First-principles data

Ta(NtBu)(NEt2)3 adsorbed on bare monoclinic ZrO2(-111) (molecular adsorption, coverage 0.56 nm⁻²) was studied in r2SCAN+rVV10 (remark: not checked against measurements; at best metastable, as a reacted form is lower in r2SCAN+rVV10), where its adsorption energy (negative if bound) equals -2.90 eV. An O atom (bonded to 3 In and 1 Ga; 3.05 Å from the defect) at an O vacancy (charge +2; the missing O was bonded to 1 In, 1 Ga and 1 Zn; nearest metals Zn at 2.2 Å, Ga at 2.5 Å, In at 2.7 Å, Ga at 3.2 Å and In at 3.4 Å) in amorphous InGaZnO4 (cooled at 3 K/ps) was studied in r2SCAN (remark: such values missed their lab check; a learned potential made the glass), where its quadrupole coupling C_Q of ¹⁷O equals -2.54 MHz and its field-gradient asymmetry η equals 0.33. the gas-phase dissociative ionization e⁻ + LuOCl → LuO⁺ + Cl + 2 e⁻ was studied in PBE0-D3(BJ)//ωB97X-D3(BJ) (remark: not checked against measurements), where its thermochemical threshold energy at 0 K equals 11.24 eV. Within DLPNO-CCSD(T)/CBS//B3LYP-D4 plus ωB97M-V/SMD solvation, HF-induced Si–Si bond breaking in the water-solvated silicon model cluster SiH3-SiH3 (1 M etchant, 3 more waters treated explicitly, associative channel) (remark: this method missed its lab check) is found to have a Gibbs energy barrier at 25 °C (largest rise from the reactants or any minimum reached first) of 124.0 kJ/mol and a log10 of the Eyring rate per bond in s⁻¹ (25 °C, 1 mol/L of etchant) of -8.9. A gain peak (mostly the antisymmetric C-H stretch of CH3 bonded to Si) in the infrared difference spectrum (after less before, reacting groups only, field normal to the surface, 20 cm-1 line width) of the step O-H* + SiMe3Cl → O-SiMe3* + HCl on hydroxylated monoclinic HfO2(-111), with 2.3 terminal OH and 2.3 bridging OH per nm² (1.3 nm² cell) was studied in r2SCAN+rVV10 (remark: not checked against measurements; the product may have lower forms), where its infrared intensity gained (per cell, as that of one line of the same height) equals 13 km/mol. Within optB88-vdW//rev-vdW-DF2, the reaction SiH3Cl* → SiH2Cl* + H* on Mo(111) (remark: not checked against measurements) is found to have a reaction energy (each species adsorbed separately) of -1.37 eV. tetragonal HfO2:Gd,Ta (P42/nmc, 6.25% Gd and 6.25% Ta relative to all cations) (relaxed lattice parameters and positions (zero stress), one Hf28Gd2Ta2O64 SQS, no configurational averaging) was studied in PBEsol (remark: not checked against measurements; the tetragonal cell is distorted, and is tetragonal only on average), where its shortest edge of the pseudocubic cell equals 5.074 Å, its middle edge of the pseudocubic cell equals 5.074 Å and its longest edge of the pseudocubic cell equals 5.186 Å. Within r2SCAN+rVV10, an antiparallel bilayer of HfS2 sliding from AbC AcB to AbC BaC stacking (under a vertical pressure of 8 GPa, sites lettered from the bottom, anions in capitals) (remark: not checked against measurements) is found to have an energy of a shear domain wall (Frenkel-Kontorova model) of 1.459 eV/nm, an energy of a tensile domain wall (Frenkel-Kontorova model) of 2.274 eV/nm and a width of a tensile domain wall (Frenkel-Kontorova model) of 3.61 nm. SiCl2/Cu(111) was studied in optB88-vdW//rev-vdW-DF2 (remark: the same calculation in rev-vdW-DF2 missed its lab check), where its adsorption energy (negative if bound) equals -1.85 eV and its formation energy (against HCl(g), SiH4(g) and H2(g)) equals -2.10 eV. Within PBEsol on rescaled r2SCAN geometries (VASP), Zr on Si's site at the intrinsic stacking fault on (111) in Si [Fd-3m] (charge 0, relative to its site in the bulk) (remark: not checked against measurements; a lower structure may be missing) is found to have a site energy (0.4 Å from the fault's middle, in hexagonal stacking) of -0.554 eV, a site energy (2.8 Å from the fault's middle, in hexagonal stacking) of 0.286 eV and a site energy (3.6 Å from the fault's middle, in cubic stacking) of -0.555 eV. an O vacancy in a stack of monoclinic HfO2(001) between TaN(001) electrodes (4.4 Å from the electrode's outer plane at interface 1, in the monoclinic HfO2, at a site bonded to 3 Hf, 7.5×10¹³ per cm²) was studied in r2SCAN (remark: one site in one model; not checked against measurements), where its formation energy at the electrode's Fermi level (against O2 molecules) equals 6.75 eV, its scavenging energy to move this site's O into the electrode (negative if favourable) (between the electrode's inner atoms) equals 4.45 eV, its scavenging energy to move this site's O into the electrode (negative if favourable) (in a vacancy of N that the electrode already has) equals 4.04 eV and its energy to move this site's O to the nearer interface (negative if favourable) equals 0.39 eV. Mn substituting for Al at the Σ3 (112)[1-10] symmetric tilt grain boundary in CsCl-type NiAl (one solute atom per 0.80 nm²) was studied in r2SCAN (remark: not checked against measurements), where its segregation energy from a substitutional site in bulk NiAl (negative if bound) (most stable site) equals -0.15 eV.